DFT results

transition-state theory on rev-vdW-DF2//r2SCAN+rVV10 gives the reaction O-H* + Ru(tmm)(CO)3 → O-Ru(CO)3(tmm·H)* (Ru(tmm)(CO)3 = tricarbonyl(trimethylenemethane)ruthenium) at a full inhibitor layer of acetylacetone (enol) (bound by Hacac + OH* → C5H7O2* + H2O; 3.1 per nm²), less one molecule per cell, on a-Ta2O5 with a surface OH coverage of 4.7 per nm² (cell footprint 1.27 nm², gas pressure set to 10 Pa) (remark: not checked against measurements; one patch of a glass that a learned potential made; the product can fall back, so it assumes a further step that takes 1 s; the slab has a lower form; with estimated vibrations) a log10(r_net / s⁻¹) per site at 150 °C, competing reactions neglected of -12.0, a log10(r_net / s⁻¹) per site at 250 °C, competing reactions neglected of -12.4 and a log10(r_net / s⁻¹) per site at 350 °C, competing reactions neglected of -12.7.
transition-state theory on rev-vdW-DF2//r2SCAN+rVV10 predicts that the reaction Hf(NMe2)4 → HfC8H24N4(H)* (in which the surface's O-H bond parts, with what it took from the surface in brackets; Hf(NMe2)4 = tetrakis(dimethylamido)hafnium) at a full inhibitor layer of aniline (bound by aniline + OH* → C6H6N* + H2O; 4.2 per nm²) on a-HfO2 with a surface OH coverage of 6.7 per nm² (cell footprint 1.19 nm², gas pressure set to 10 Pa) (remark: not checked against measurements; a product has no bond to the surface, and might desorb; one patch of a glass that a learned potential made; the product can fall back, so it assumes a further step that takes 1 s; with estimated vibrations) has a log10(r_net / s⁻¹) per site at 150 °C, competing reactions neglected of -18.4, a log10(r_net / s⁻¹) per site at 250 °C, competing reactions neglected of -18.8 and a log10(r_net / s⁻¹) per site at 350 °C, competing reactions neglected of -19.1.
transition-state theory on r2SCAN+rVV10 gives the reaction [C2H3O2]* + Ru(PhEt)(Et-chd) → [C2H3O2]Ru(PhEt)* + Et-chd (Ru(PhEt)(Et-chd) = (1-ethyl-1,4-cyclohexadiene)(ethylbenzene)ruthenium) at a full inhibitor layer of acetic acid (bound by AcOH + OH* → C2H3O2* + H2O; 3.4 per nm²), less one molecule per cell, on a-SiO2 with a surface OH coverage of 4.1 per nm² (cell footprint 1.45 nm², gas pressure set to 10 Pa) (remark: not checked against measurements; crowded by its periodic images; from a constrained structure, not a true saddle; one patch of a glass that a learned potential made; the products lie above the transition state; the slab has a lower form; with estimated vibrations) a log10(r_net / s⁻¹) per site at 150 °C, competing reactions neglected of -24.1, a log10(r_net / s⁻¹) per site at 250 °C, competing reactions neglected of -19.6 and a log10(r_net / s⁻¹) per site at 350 °C, competing reactions neglected of -16.8.
transition-state theory on r2SCAN+rVV10 predicts that the reaction MoCp2H2 → MoH(C5H5)2* + H* (MoCp2H2 = bis(cyclopentadienyl)dihydridomolybdenum) at a full inhibitor layer of bis(dimethylamino)dimethylsilane (bound by SiMe2(NMe2)2 → SiC6H17N2* + ½ H2; 2.0 per nm²), less one molecule per cell, on clean Mo(110) (cell footprint 1.54 nm², gas pressure set to 10 Pa) (remark: not checked against measurements; with estimated vibrations) has a log10(r_net / s⁻¹) per site at 150 °C, competing reactions neglected of 4.2, a log10(r_net / s⁻¹) per site at 250 °C, competing reactions neglected of 4.2 and a log10(r_net / s⁻¹) per site at 350 °C, competing reactions neglected of 4.1.
transition-state theory on rev-vdW-DF2//r2SCAN+rVV10 predicts that the reaction Si-H* + BuPO3H2 → Si-O2P(OH)Bu* + H2 (BuPO3H2 = butylphosphonic acid) on Si(100)-(2×1), with one H on each dimer atom (1.18 nm² cell, gas at 10 Pa) (remark: this method missed its lab check on sticking probabilities) has a log10(r_net / s⁻¹) per site at 150 °C, competing reactions neglected of -4.1, a log10(r_net / s⁻¹) per site at 250 °C, competing reactions neglected of -3.8, a log10(r_net / s⁻¹) per site at 350 °C, competing reactions neglected of -3.7 and a log10(r_net / s⁻¹) per site at 450 °C, competing reactions neglected of -3.5.
transition-state theory on rev-vdW-DF2//r2SCAN+rVV10 predicts that the reaction HfCl4 → HfCl3* + Cl* at a full inhibitor layer of benzenethiol (bound by PhSH → C6H5* + S* + ½ H2; 1.9 per nm²) on clean Ru(0001) (cell footprint 1.57 nm², gas pressure set to 10 Pa) (remark: not checked against measurements; a higher saddle may lie on the way; from a constrained structure, not a true saddle; the inhibitors move aside, over an unknown barrier; the product can fall back, so it assumes a further step that takes 1 s; with estimated vibrations) has a log10(r_net / s⁻¹) per site at 150 °C, competing reactions neglected of -8.4, a log10(r_net / s⁻¹) per site at 250 °C, competing reactions neglected of -9.3 and a log10(r_net / s⁻¹) per site at 350 °C, competing reactions neglected of -9.9.
transition-state theory on HSE06-D3(BJ)//r2SCAN+rVV10 gives the reaction N-H* + MoOF4 → N-MoOF3* + HF on a-Si3N4 slab terminated by NH2 (4.3 nm⁻²) and NH (4.3 nm⁻²) (cell footprint 1.16 nm², gas pressure set to 10 Pa) (remark: r2SCAN+rVV10 missed its lab check on sticking probabilities; an electron probably moves on adsorption; its edge-sharing tetrahedra may be unusually reactive; one patch of a glass that a learned potential made; the slab has a lower form; with estimated vibrations) a log10(r_net / s⁻¹) per site at 150 °C, competing reactions neglected of 4.2, a log10(r_net / s⁻¹) per site at 250 °C, competing reactions neglected of 4.2, a log10(r_net / s⁻¹) per site at 350 °C, competing reactions neglected of 4.2 and a log10(r_net / s⁻¹) per site at 450 °C, competing reactions neglected of 4.2.
transition-state theory on r2SCAN+rVV10 predicts that the reaction O-H* + HfCl4 → O-HfCl3* + HCl at a full inhibitor layer of pyridine (bound by pyridine + H* → C5H6N*; 1.4 per nm²) on a-TiO2 with a surface OH coverage of 4.1 per nm² (cell footprint 1.46 nm², gas pressure set to 10 Pa) (remark: not checked against measurements; from a constrained structure, not a true saddle; includes a rearrangement of the surface; one patch of a glass that a learned potential made; the reference layer relaxed to a lower form; with estimated vibrations) has a log10(r_net / s⁻¹) per site at 150 °C, competing reactions neglected of 3.0, a log10(r_net / s⁻¹) per site at 250 °C, competing reactions neglected of 4.1 and a log10(r_net / s⁻¹) per site at 350 °C, competing reactions neglected of 4.1.
transition-state theory on optB88-vdW//r2SCAN+rVV10 predicts that the reaction Ru(PhEt)(Et-chd) → Ru(PhEt)* + Et-chd* (Ru(PhEt)(Et-chd) = (1-ethyl-1,4-cyclohexadiene)(ethylbenzene)ruthenium) on bare W(110) (1.13 nm² cell, gas at 10 Pa) (remark: r2SCAN+rVV10 missed its lab check on sticking probabilities; crowded by its periodic images; from a constrained structure, not a true saddle; the adsorbed molecule has a nearly broken bond; with estimated vibrations) has a log10(r_net / s⁻¹) per site at 150 °C, competing reactions neglected of 4.2, a log10(r_net / s⁻¹) per site at 250 °C, competing reactions neglected of 4.1, a log10(r_net / s⁻¹) per site at 350 °C, competing reactions neglected of 4.1 and a log10(r_net / s⁻¹) per site at 450 °C, competing reactions neglected of 4.0.
transition-state theory on HSE06-D3(BJ)//r2SCAN+rVV10 predicts that the reaction Mo(C6H6)2 → Mo(C6H6)* + C6H6 at a full inhibitor layer of (dimethylamino)trimethylsilane (bound by SiMe3(NMe2) + H* → SiC3H9* + C2H7N; 2.7 per nm²), less one molecule per cell, on a-Al2O3 with a surface OH coverage of 7.2 per nm² (cell footprint 1.11 nm², gas pressure set to 10 Pa) (remark: not checked against measurements; a structure isn't fully relaxed; from a constrained structure, not a true saddle; one patch of a glass that a learned potential made; the slab has a lower form; the true top may be higher; with estimated vibrations) has a log10(r_net / s⁻¹) per site at 150 °C, competing reactions neglected of -12.0, a log10(r_net / s⁻¹) per site at 250 °C, competing reactions neglected of -9.0 and a log10(r_net / s⁻¹) per site at 350 °C, competing reactions neglected of -7.0.
transition-state theory on r2SCAN+rVV10 predicts that the reaction Mo(MeCp)(CO)2(NO) → Mo(MeCp)(CO)2* + NO* (Mo(MeCp)(CO)2(NO) = dicarbonyl(methylcyclopentadienyl)(nitrosyl)molybdenum) on clean Cu(111) (cell footprint 0.88 nm², gas pressure set to 10 Pa) (remark: this method missed its lab check on sticking probabilities; a structure isn't fully relaxed; the product can fall back, so it assumes a further step that takes 1 s) has a log10(r_net / s⁻¹) per site at 150 °C, competing reactions neglected of 0.4, a log10(r_net / s⁻¹) per site at 250 °C, competing reactions neglected of -2.0, a log10(r_net / s⁻¹) per site at 350 °C, competing reactions neglected of -4.0 and a log10(r_net / s⁻¹) per site at 450 °C, competing reactions neglected of -5.4.
transition-state theory on optB88-vdW//r2SCAN+rVV10 gives the reaction RuCp2 → C10H9Ru* + H* (by C-H scission, on the surface's metal atoms; RuCp2 = bis(cyclopentadienyl)ruthenium) at a full inhibitor layer of acetic acid (bound by AcOH → C2H3O2* + ½ H2; 5.6 per nm²) on bare TiN(100) surface (cell footprint 1.78 nm², gas pressure set to 10 Pa) (remark: not checked against measurements; from a constrained structure, not a true saddle; the final products' energy is unknown; with estimated vibrations) a log10(r_net / s⁻¹) per site at 150 °C, competing reactions neglected of -50.2, a log10(r_net / s⁻¹) per site at 250 °C, competing reactions neglected of -40.5 and a log10(r_net / s⁻¹) per site at 350 °C, competing reactions neglected of -33.9.
transition-state theory on ωB97M-V//r2SCAN+rVV10 gives the reaction [C4H9S]* + Ru(EtCp)2 → EtCp* + [C4H9S]Ru(EtCp) (Ru(EtCp)2 = bis(ethylcyclopentadienyl)ruthenium) at a full inhibitor layer of butanethiol (bound by BuSH + OH* → C4H9S* + H2O; 3.0 per nm²) on hydroxylated (-111) surface of monoclinic ZrO2, with 4.5 bridging OH groups per nm² (cell footprint 1.33 nm², gas pressure set to 10 Pa) (remark: not checked against measurements; no saddle was found; the products lie above the transition state; with estimated vibrations) a log10(r_net / s⁻¹) per site at 150 °C, competing reactions neglected of -36.1, a log10(r_net / s⁻¹) per site at 250 °C, competing reactions neglected of -28.4 and a log10(r_net / s⁻¹) per site at 350 °C, competing reactions neglected of -23.1.
transition-state theory on r2SCAN+rVV10 predicts that the reaction RuCpEt(CO)2 → Ru(C5H5)(CO)2* + Et* (RuCpEt(CO)2 = dicarbonyl(cyclopentadienyl)(ethyl)ruthenium) on pristine C54-TiSi2(001) (cell footprint 1.57 nm², gas pressure set to 10 Pa) (remark: this method missed its lab check on sticking probabilities; a higher saddle may lie on the way; includes a rearrangement of the surface; other bonds change too; the adsorbed molecule has a nearly broken bond; the slab has a lower form; with estimated vibrations) has a log10(r_net / s⁻¹) per site at 150 °C, competing reactions neglected of -3.6, a log10(r_net / s⁻¹) per site at 250 °C, competing reactions neglected of -0.5, a log10(r_net / s⁻¹) per site at 350 °C, competing reactions neglected of 1.6 and a log10(r_net / s⁻¹) per site at 450 °C, competing reactions neglected of 3.0.
transition-state theory on rev-vdW-DF2//r2SCAN+rVV10 predicts that the reaction O-H* + MoCl5 → O-MoCl4* + HCl on OH-functionalized 4H-SiC(0001) with one group on each top-layer Si atom (cell footprint 0.98 nm², gas pressure set to 10 Pa) (remark: this method missed its lab check on sticking probabilities; a higher saddle may lie on the way; on the hexagonally stacked one of this polytype's two terraces) has a log10(r_net / s⁻¹) per site at 150 °C, competing reactions neglected of -5.9, a log10(r_net / s⁻¹) per site at 250 °C, competing reactions neglected of -5.3, a log10(r_net / s⁻¹) per site at 350 °C, competing reactions neglected of -4.8 and a log10(r_net / s⁻¹) per site at 450 °C, competing reactions neglected of -4.4.